Within GGA-PBEsol, Ge on In's site in zinc-blende InP in F-43m (charge +1) is found to have a Ge-P bond length (4 nearest P atoms) of 2.40 Å and a spring constant along the Ge–P axis for each of the 4 nearest P atoms of 5.4 eV/Å².